Simulation summary

## interstitial H in a non-crystalline In-Ga-Sn mixed oxide (In:Ga:Sn = 4:1:1 by moles of metal)
HSE results
remark: a learned potential made the glass; not checked against measurements; the RPA puts such levels lower in energy; some of its traps are shallow in r2SCAN, and may ionise in a larger cell
σ over samples of E(+1/-1), each charge state at its most stable site: 0.24 eV